one Mg adatom on free-standing monolayer h-BN with a four-atom hole (one N and its three neighbours) whose 6 rim atoms each carry one H, at the transition state for passing through; r²SCAN+rVV10; minimum Mg–H separation 2.22 angstrom